Calculated properties

HgN6 (P21/c) / rev-vdW-DF2 / hole mass (harmonic mean over directions): 2.447 m_e
LiAlSnSe4 (I-4) / r²SCAN / hole mass (harmonic mean over directions): 0.519 m_e / median energy of the optical transitions: 5.655 eV
LiCdI3 (C2/m) / r2SCAN+D3(BJ) / hole mass (harmonic mean over directions): 0.817 m_e
Rb2InGaAs2O (Cm), under an applied pressure of 1 GPa / GLLB-SC (remark: doubtful) / hole mass (harmonic mean over directions): 0.446 m_e
C18H16Cl2N4Pd (P-1), under an applied pressure of 0.5 GPa / r²SCAN (remark: doubtful) / hole mass (harmonic mean over directions): 7.426 m_e
BaSrSb2O6 (Cm) / LAK (remark: doubtful) / hole mass (harmonic mean over directions): 0.752 m_e
C12H10P2Te2 (P1), at 4 GPa / r2SCAN+D3(BJ) / hole mass (harmonic mean over directions): 0.784 m_e
Y2OS2 (P4/nmm), cell parameters taken from Bi2OS2 / r²SCAN (remark: doubtful) / hole mass (harmonic mean over directions): 1.129 m_e
Li2HgGeS2Se2 (Fmm2), +1% biaxial strain in the (001) plane / HSE06 (remark: doubtful) / hole mass (harmonic mean over directions): 0.593 m_e
CsVN2 (Fd-3m) / r²SCAN (remark: doubtful) / hole mass (harmonic mean over directions): 0.288 m_e
NaLiWO4 (I-4), on the lattice of NaLiCrO4 / GGA-PBEsol (remark: doubtful) / hole mass (harmonic mean over directions): 5.331 m_e
cesium uranyl chloride (C2/m), biaxially strained by +2.25% in the (001) plane / r2SCAN+D4 (remark: doubtful) / hole mass (harmonic mean over directions): 5.664 m_e